formula  system  functional  remark  ionization potential [eV]
AgPb4O4Cl  free-standing 2D crystal, +1% biaxial strain in its plane  r²SCAN+rVV10  -  5.9
Al3TeSeS  free-standing 2D crystal  DFT (LDA)  -  5.8
MoS2  sheet, +3% uniaxial strain along a shortest lattice vector, other dimensions held  PW91  -  5.9
Zr2SnPtSe8  free-standing 2D crystal, +1.6% uniaxial strain along a shortest lattice vector  DFT-PBE  -  5.5
MoSe2  free-standing 2D crystal, +1% biaxial strain in its plane  revPBE  -  5.4
MoSeTe  sheet  WC  -  5.0
PdSeO3  free-standing 2D crystal, +1.5% biaxial strain in its plane  DFT-r2SCAN  -  5.7
SnSiS2Se2  sheet  PBEsol+SOC  doubtful  5.7
MnPS3  free-standing 2D crystal  DFT-r2SCAN  not the ground state  5.8
PbSe  sheet, +2% biaxial strain in its plane  DFT-HSE06  -  4.9
ordered HfS0.5Se1.5  free-standing 2D crystal  HSE03  -  6.0
GaSBr  free-standing 2D crystal, +1% biaxial strain in its plane  vdW-DF-cx  -  6.3
ScInSe2Te  free-standing 2D crystal  DFT-HSE06  doubtful  5.3
HfSe2  sheet, -0.5% biaxial strain in its plane  DFT-PBE  -  6.5
HfSn2S5Se  free-standing 2D crystal, -1.5% biaxial strain in its plane  DFT-PBEsol  doubtful  6.2
BiSb3Se3Te3  free-standing 2D crystal  DFT-PBEsol  doubtful  5.0
SnSSe  free-standing 2D crystal, +3% biaxial strain in its plane  PBE+D3(BJ)  -  6.4
SnGeBi4Te8  sheet  DFT-HSE06  doubtful  5.4
ordered PbS0.5Se0.5  free-standing 2D crystal  DFT-PBE  doubtful  4.4
CrGeTe3  sheet, +1.2% biaxial strain in its plane  DFT-PBE  -  5.0
ordered W0.5Mo0.5Se2  free-standing 2D crystal, +1% biaxial strain in its plane  DFT (LDA)  -  5.3
HfS2  free-standing 2D crystal  RPBE+SOC  -  6.2
GeSe2  free-standing 2D crystal, +3.2% biaxial strain in its plane  DFT-r2SCAN  -  6.3
HfZrSe4  sheet, +3% uniaxial strain along a shortest lattice vector  DFT-HSE06  -  6.0